According to PBEsol, KYO2 in R-3m (on the lattice of KLaO2) has a bulk modulus K of 43 GPa.